Computed values

Ga5NP3As in Imm2 / r²SCAN+D4 / calculated VBM–CBM gap: 0.90 eV
GaAl2P3 in Imm2, (010) surface, 5.8 Å film / DFT (r2SCAN) (remark: doubtful: it includes the strain energy of another functional's geometry) / surface formation energy: 1.13 J m⁻²